Calculated properties

cubic barium fluoride | r2SCAN+rVV10 | E_form -4.2 eV per atom [measured: formation enthalpy = -1200 kJ/mol (298 K)]